r²SCAN-D4//ωB97X-D3(BJ) gives the gas-phase dissociative ionization e⁻ + Hf(OMe)4(OMe2) → Hf(OMe)4 + Me2O⁺ + 2 e⁻ (remark: not checked against measurements) a thermochemical onset at 0 K of 9.94 eV.